Crystal  Space group  Case  Method  Result
tetragonal Ir5Pt3  P4/mmm, no. 123  on the lattice of Ir5Rh3  r2SCAN+rVV10  DOS near EF (about ±0.2 eV) 1.121 states/eV per atom
rhombohedral AlAsPSc  R3m, no. 160  +0.5% biaxial strain in the (11-20) plane  DFT (r2SCAN)  lowest ω_opt(Γ) (< 0 if imaginary) 35.23 cm-1; orientationally averaged electronic relative permittivity εr,∞ 8.127; static refractive index n(0) averaged over directions 2.851
trigonal ordered Sn1.5Si1.5Pb  P3m1, no. 156  on the lattice of Sn3Ge2Si3  hybrid DFT (HSE06)  DOS near EF (about ±0.2 eV) 0.071 states/eV per atom
orthorhombic Ag2CdSe2SnTe2  Fmm2, no. 42  -  DFT (r2SCAN)  formation energy from the elements -0.33 eV per atom